We ran r²SCAN+rVV10 on AlPSe (#12) and found that its mean on site force constant (Al) is 177 N/m, its mean on site force constant (P) is 148 N/m and its mean on site force constant (Se) is 144 N/m.